Na2O3Te (P21/c, No. 14) was studied in DD-r²SCANH with spin-orbit coupling, where its DD-r²SCANH direct–fundamental gap difference E_g,dir − E_g equals 0.05 eV.
Within DD-r²SCANH with spin-orbit coupling, BiScO4 (P2/c) is found to have a DD-r²SCANH direct–fundamental gap difference E_g,dir − E_g of 0.03 eV.
Within DD-r²SCANH with spin-orbit coupling, BBa3O3P (P63/mmc, No. 194) is found to have a DD-r²SCANH direct–fundamental gap difference E_g,dir − E_g of 0.22 eV.
Within DD-r²SCANH, Mg3(BO3)2 (Pnnm) is found to have a DD-r²SCANH direct–fundamental gap difference E_g,dir − E_g of 0.36 eV.
Within DD-r²SCANH with spin-orbit coupling, Ag2SeSiTe2 (Cmc21, No. 36) is found to have a DD-r²SCANH direct–fundamental gap difference E_g,dir − E_g of 0.26 eV.
Within DD-r²SCANH with spin-orbit coupling, SrGe4O9 (C2) is found to have a DD-r²SCANH direct–fundamental gap difference E_g,dir − E_g of 0.00 eV.
GaNO2Zn2 (Cmc21, No. 36) was studied in DD-r²SCANH with spin-orbit coupling, where its DD-r²SCANH direct–fundamental gap difference E_g,dir − E_g equals 0.00 eV.
Within DD-r²SCANH with spin-orbit coupling, GeO8Ti3 (C222, No. 21) is found to have a DD-r²SCANH direct–fundamental gap difference E_g,dir − E_g of 0.00 eV.
Ca2Ge7O16 (P-4b2) was studied in DD-r²SCANH with spin-orbit coupling, where its DD-r²SCANH direct–fundamental gap difference E_g,dir − E_g equals 0.02 eV.
Within DD-r²SCANH with spin-orbit coupling, half-Heusler PdSnTi is found to have a DD-r²SCANH direct–fundamental gap difference E_g,dir − E_g of 0.77 eV.
BeMgSe2 (I-42d, No. 122) was studied in DD-r²SCANH with spin-orbit coupling, where its DD-r²SCANH direct–fundamental gap difference E_g,dir − E_g equals 0.00 eV.
Within DD-r²SCANH with spin-orbit coupling, AgO8V3 (P21/m, No. 11) is found to have a DD-r²SCANH direct–fundamental gap difference E_g,dir − E_g of 0.04 eV.